Computed values

PBEsol (partly with r2SCAN force constants) + T-matrix gives a Ta atom occupying an In lattice site in ZnInGaO4 (indium gallium zinc oxide) in R3m (ordered model, q = +2) (remark: not checked against measurements; the defect's scattering is probably a little low; a weak resonance can come from the cell's size; the real, disordered material conducts heat much less well) a resonance frequency for phonon scattering of 1.7 THz.

LAK on r2SCAN geometries predicts that a Ga atom (neighbours O at 1.90, 1.91, 1.94 and 1.95 Å; nearest metal Ga at 2.66 Å; 2.36 Å from the defect) at an O vacancy (charge +1; the missing O was bonded to 3 Ga; nearest metals Ga at 1.9 Å, Ga at 2.1 Å, Ga at 2.4 Å, Ga at 2.4 Å and Ga at 3.2 Å) in a-Ga-Zn-O (cation ratio Ga:Zn = 5:1) (remark: not checked against measurements; a learned potential made the glass; the isotropic part lacks core polarization; this form is never the stable one in HSE06) has a ⁶⁹Ga isotropic hyperfine coupling constant of 952 MHz, a smallest-magnitude principal value of the ⁶⁹Ga hyperfine tensor of 903 MHz, an intermediate-magnitude principal value of the ⁶⁹Ga hyperfine tensor of 906 MHz and a ⁶⁹Ga HFC tensor principal value of greatest magnitude of 1048 MHz.

r²SCAN gives an ordered alloy with Pb on 1 of 16 Ge sites in Ge in Fd-3m (neutral Ge15Pb cell of symmetry F-43m, in tension along [111], other stresses relaxed) a d(Ge–Ge) (most elongated Ge–Ge bond, tensile strain ε = 12.5%) of 2.798 Å, a d(Ge–Ge) (most elongated Ge–Ge bond, tensile strain ε = 15%) of 2.889 Å, a d(Ge–Ge) (most elongated Ge–Ge bond, tensile strain ε = 16.5%) of 2.959 Å, a d(Ge–Ge) (most elongated Ge–Ge bond, tensile strain ε = 17.5%) of 3.015 Å, a d(Ge–Ge) (most elongated Ge–Ge bond, tensile strain ε = 18.8%) of 3.076 Å and a d(Ge–Ge) (most elongated Ge–Ge bond, tensile strain ε = 20%) of 3.175 Å.

PBE0-D3(BJ)//ωB97X-D3(BJ) gives the gas-phase electron-impact dissociative ionization e + GeCl3I → GeCl3⁺ + I + 2e (remark: not checked against measurements) a thermochemical threshold Eth(0 K) of 11.04 eV.

PBEsol at r2SCAN's lattice gives a B atom occupying a Si lattice site next to an O vacancy in α-quartz silica in P3221 (charge 0, C1 symmetry, local vibrational mode: the 3rd highest of 4, in a phonon gap) (remark: its lab check passed, but had no case like this) a harmonic vibrational frequency of 906 cm⁻¹.

PBE0-D3(BJ)/SMD//B3LYP-D4 with 12 explicit outer waters predicts that the aqueous-phase conversion of [AsO(OH)2]⁻ to [AsO2(OH)]²⁻ with release of H⁺ (remark: the same calculation in ωB97M-V/SMD missed its lab check; the method's mean absolute error on like measurements is 2.2 log units) has an acid dissociation exponent at 25 °C of 12.3.

r2SCAN+rVV10 gives freestanding 1T-SnS2 monolayer with one Sb adatom (remark: depends on the cell's size; a carrier spreads over the cell; such values missed their lab check) an ε(+/0) − Ev of 1.52 eV, an Ec − ε(+/0) of 0.44 eV and a Fermi-level position of the +1/0 charge-state transition, with the vacuum level as zero of -5.60 eV.

optB88-vdW//rev-vdW-DF2 predicts that the reaction Al(CH3)2* → Al(CH3)* + CH3* on Al-terminated Al3Ti(110) (remark: the same calculation in rev-vdW-DF2 missed its lab check; no saddle, as the path falls straight to the products; the top lies below the separated reactants or products) has a barrier along the proposed path, relative to the adsorbed reactant of 0.05 eV.

r2SCAN+rVV10 gives charge-compensated La/Al co-doped polar orthorhombic HfO2 (Pca2_1) with La on 6.25% and Al on 6.25% of cation sites and vacancies on 3.12% of O sites (stress-free cell, one SQS of composition Hf28La2Al2O62, uniform +P to -P reversal, polar ↔ spacer layers) (remark: not checked against measurements; the polar phase is strongly distorted; includes an atom's hop to another site) a ferroelectric switching barrier of 25.1 meV per formula unit, a relative energy of the reversed state (initial state = 0, dopants not redistributed) of 4.2 meV per formula unit and a ½ΔP on switching, c-axis component of 42.4 μC cm⁻².

r2SCAN on r2SCAN+rVV10 geometries predicts that the reaction Si-O + H2O → Si-OH + H-O of one molecule with one Si-O bond in amorphous phase of Si4O5N2 (a single typical 1.62 Å bond between the attacked Si (bound to 3 O, 1 N) and the leaving O (bound to 2 Si, bond angle 124°)) (remark: not checked against measurements; a learned potential made the glass) has an energy of the pre-reaction complex relative to the gas-phase molecule and the bare glass of -0.34 eV.

r2SCAN+rVV10 gives a freestanding (001)-oriented ZrO2 thin film 6 cation layers thick, cut from the ferroelectric orthorhombic Pca2_1 phase (polarization along c, 1 Cl⁻ adsorbed on the positive surface and 1 H⁺ on the negative surface per 27 Å² cell) (remark: not checked against measurements; sensitive to the arrangement of H) a vacuum level offset ΔE_vac (positive polar face minus negative polar face) of 0.30 eV.

LAK with a full core hole on r2SCAN geometries predicts that an O atom (neighbours Ga at 1.81 Å (which has 4 O), Zn at 1.92 Å (4 O), Zn at 1.95 Å (4 O)) in amorphous mixed oxide of indium, gallium and zinc in the atomic proportions 1:1:4 (quenched, defect-free, sample ID 4, 1 eV broadening applied, energy calibrant: measured ZnO peak) (remark: not checked against measurements; a learned potential made the glass) has an O K-edge XANES peak height (absolute cross section, peak 1 of 3) of 1.13 Mb, an absolute height of the 2nd of 3 peaks in the oxygen K-edge absorption spectrum of 0.56 Mb and a peak absorption cross section σ_peak at the oxygen K edge (3rd peak out of 3) of 0.39 Mb.

PBE0-D3(BJ) gives the gas-phase reaction GaMe2(hmds) → GaMe2 + hmds (hmds: bis(trimethylsilyl)amido) a Ga-N bond length to the leaving ligand in the reactant of 1.864 Å, a Wiberg-Mayer bond order to the leaving group (total) of 0.85, a compliance-based force constant of the bond that breaks of 279 N/m, a Q_Bader(L), L = leaving ligand, reactant geometry of -0.60 e and an electronic bond dissociation energy without fragment relaxation of 412 kJ mol⁻¹.

ωB97M-V//PBE0-D3(BJ) predicts that the gas-phase reaction ZrCp(OiPr)3 → ZrCp(OH)(OiPr)2 + propene (remark: not checked against measurements) has an enthalpy of activation at 298 K (one step) of 264.9 kJ mol⁻¹, a Gibbs free energy of activation at 298 K and 1 bar (one step) of 266 kJ mol⁻¹, a Gibbs free energy of activation at 500 K and 1 bar (one step) of 267 kJ mol⁻¹ and a Gibbs free energy of activation at 700 K and 1 bar (one step) of 268 kJ mol⁻¹.

r2SCAN molecular dynamics predicts that one impact of a neutral 6.8 eV Xe atom on clean Pt(111) surface (incident axis tilted 45° from the surface normal, two top-layer Pt atoms 1.72 and 1.99 Å off axis, slab T = 0 K, depth from the top host atom (+ below, − above)) (remark: one trajectory, not a mean) has a projectile kinetic energy at 1.3 fs of 6.86 eV, a projectile kinetic energy at 24 fs of 6.90 eV, a projectile kinetic energy at 44.4 fs of 6.90 eV, a projectile kinetic energy at 64.9 fs of 6.79 eV, a projectile kinetic energy at 85.7 fs of 6.25 eV and a projectile kinetic energy at 108.5 fs of 4.31 eV.

CCSD(T)//PBE0-D3(BJ) gives the gas-phase reaction InMe2(OiPr) + H2O → InMe2(OH) + iPrOH (remark: not checked against measurements) a ΔrH(298 K) of 5.6 kJ mol⁻¹.

r²SCAN gives Ge:Te (Fd-3m, 3.12 at.% substitutional, N_Te = 1.4×10²¹ cm⁻³) (neutral dopants on a regular lattice, r2SCAN cell of the dopant-free crystal) (remark: not checked against measurements; rough, as the carriers share unlike valleys) a calculated lattice-strain contribution to the doping-induced band gap change of -0.097 eV.

ωB97M-V/C-PCM//B3LYP-D4 predicts that the NH3-assisted hydrolysis of the Si–Si bond in the silicon cluster model Si(OH)3-SiH3 in aqueous solution (3 additional explicit H₂O, etchant at 1 mol L⁻¹, associative reaction path) (remark: this method missed its lab check) has a ΔG‡(25 °C, largest rise from reactants or any earlier minimum) of 66.8 kJ mol⁻¹ and a base-10 logarithm of the per-bond Eyring rate in s⁻¹ at 25 °C and an etchant concentration of 1 mol L⁻¹ of 1.1.

DD-PBE0 gives self-trapped holes (a peroxide at charge +2) in amorphous In-Ga-Zn oxide (In:Ga:Zn = 1:1:2) (on atoms within a few Å of an O site at the top of the valence band, originally bonded to Ga at 1.82 Å, Zn at 1.90 Å, Zn at 2.03 Å, Zn at 2.22 Å) (remark: a learned potential made the glass; not checked against measurements, and a related check on crystals missed; a single hole may be bound too weakly; one site in one model; includes a lasting rearrangement of the glass) an effective electron correlation energy (U) of -0.15 eV.

CCSD(T)//ωB97X-D3(BJ) gives the gas-phase dissociative electron attachment e⁻ + VI3 → VI2⁻ + I (remark: not checked against measurements; some of this molecule's thresholds have a large triples correction) a thermochemical threshold Eth(0 K) of 0.16 eV.

B2GP-PLYP-D3(BJ)//ωB97X-D3(BJ) gives gaseous MoCl2(NCMe)2⁻ (quartet, anion of: bis(acetonitrile)dichloromolybdenum) (remark: the doublet is spin-contaminated, so the true gap may differ much; a ground state's spin is unsure; the ion is at best metastable) an electronic energy difference E(doublet) − E(quartet) of 0.59 eV.

RPBE//rev-vdW-DF2 gives the reaction cyclo[C(C(C)(CH3))CCC(CH)CHCH]* + O* → cyclo[C(C(C)(CH3))CCC(C)CHCH]* + OH* on Ru(0001) (remark: not checked against measurements) a reaction energy with each species adsorbed separately of 0.62 eV.

DFT-LDA gives polar o-ZrO2 co-doped on the cation sublattice with Sc (9.38%) and V (9.38%) (σ = 0, Zr26Sc3V3O64 SQS (one configuration), monodomain, direction 1 = longest axis, direction 3 = +P defined from the fluorite structure) (remark: not checked against measurements) a C11 of 234 GPa, a C22 of 331 GPa, a C33 of 292 GPa, a C23 of 87 GPa, a C13 of 25 GPa and a C12 of 80 GPa.

r²SCAN gives a Ga atom (bonded to 4 O; 3.88 Å from the defect) at an O vacancy (charge +2; the missing O was bonded to 1 Ga and 3 Zn; nearest metals Ga at 2.5 Å, Zn at 2.6 Å, Zn at 2.7 Å, Zn at 2.8 Å and Ga at 3.6 Å) in amorphous Ga-Zn oxide (Ga:Zn = 1:1) (remark: not checked against measurements; a learned potential made the glass; includes a lasting rearrangement of the glass; without the cell's charged background, about 0.2 eV higher per unit of positive charge; with the core hole its sign may differ) an initial-state Ga 1s core-level binding energy shift relative to the Ga average in the defect-free film of 0.03 eV and a change in the atom's initial-state Ga 1s binding energy on introducing the defect of 0.17 eV.